Zr5Ni2 (C2/c), (100) surface, 7.6 Å film by HSE (remark: doubtful: it includes the strain energy of another functional's geometry) -> surface energy 1.90 J/m2
monoclinic ThSe2Cl2 (C2/m, No. 12), 2D slab, number of layers: 3 by rVV10 (remark: doubtful) -> hole mass (harmonic mean over directions) 2.030 m_e
tetragonal GaNi7As2 (I4/mmm, No. 139), Al_As, substituted fraction x = 1/10 by MACE-MPA-0 (machine-learned potential) -> substitution energy 0.23 eV
Pd2NiAu (R-3m) by SCAN+rVV10 -> magnetic moment 0.41 μB/atom
rhombohedral SnInSb2 (R-3m, No. 166), Ga_In, substituted fraction x = 1/7 by WC -> density of states within about 0.4 eV of the Fermi level 0.516 states/eV per atom
trigonal ZnS (P3m1, No. 156), Ru_Zn (site 5 of 8), substituted fraction x = 1/24 by r²SCAN -> net spin moment of the cell 2 μB, largest spin moment on one atom 1.317 μB
tetragonal Zn2La3Sr (P4/mmm, No. 123), Mg_Zn, substituted fraction x = 1/8 by GGA-PBEsol -> density of states within about 0.4 eV of the Fermi level 1.164 states/eV per atom
monoclinic Ga3YLa2N6 (C2, No. 5) by HSE -> volume 14.6 Å³/atom
(101) tetragonal Cu4Au5Mg surface (P4/mmm, No. 123), d_slab = 12.4 Å by MS-PBEl -> density of states within about 0.2 eV of the Fermi level 0.326 states/eV per atom
triclinic W2La2O9, Te_W (6-fold site), substituted fraction x = 1/4 by r²SCAN -> computed widest gap near the Fermi level 3.426 eV, computed gap between filled and empty levels 3.426 eV
Sr2Pt3Al4Ge (P-4m2), Zn substituting for Ge, 1 in 4 by r²SCAN -> density of states within about 0.4 eV of the Fermi level 0.462 states/eV per atom
TiGa2 (I41/amd) by GGA-PBEsol -> density of states within about 0.4 eV of the Fermi level 0.413 states/eV per atom
MoSeTe (Pnnm), sheet, 3 layers by GGA-PBEsol -> computed band gap 0.96 eV
tetragonal V2Te (P4/nmm, No. 129), Br_Te, substituted fraction x = 1/8 by r2SCAN+D3(BJ) -> density of states within about 0.4 eV of the Fermi level 0.777 states/eV per atom
(101) tetragonal TaHfGe surface (P4/nmm, No. 129), d_slab = 10.2 Å by GGA-PBEsol -> surface energy 2.91 J/m2
monoclinic V2NbS6 (Cm, No. 8) by r2SCAN+D3(BJ) (remark: doubtful: the reference from which the result counts may be unsound) -> energy of mixing from NbS2 and VS2 in the R3m structure -0.489 meV/atom
Ti4CuNiAl6 (P-3m1) by EAM (force field) (remark: doubtful: it relaxed to a cell whose proportions differ from the given one's by over 8%) -> volume 16.0 Å³/atom
(010) orthorhombic AlTi surface (Pmma, No. 51), d_slab = 5.8 Å by r²SCAN -> work function 4.02 eV
(110) tetragonal In4Pd5Hf surface (P4/mmm, No. 123), d_slab = 7.0 Å by HSE (remark: doubtful) -> density of states within about 0.2 eV of the Fermi level 0.447 states/eV per atom
rhombohedral BiSc2Te (R-3m, No. 166) by BEEF-vdW -> elastic constant C13 40.97 GPa, elastic constant C33 81.20 GPa, elastic constant C44 44.61 GPa, Poisson's ratio (Hill average) 0.260, longitudinal speed of sound in a polycrystal 3.821 km/s, transverse speed of sound in a polycrystal 2.175 km/s
trigonal InSrP (P3m1, No. 156), Zn_In, substituted fraction x = 1/9 by LAK (remark: doubtful: it includes the strain energy of another functional's geometry) -> substitution energy 0.85 eV
(010) orthorhombic Zn6MnMg surface (Amm2, No. 38), d_slab = 8.3 Å by r²SCAN (remark: doubtful: it includes the strain energy of another functional's geometry) -> surface energy 1.03 J/m2
MnFeGe (Pnma), (001) surface, 11.2 Å film by HISS -> magnetic moment 2.09 μB/atom
monoclinic ZrSe2 (C2/m, No. 12) by vdW-DF3-opt2 -> formation energy -1.29 eV/atom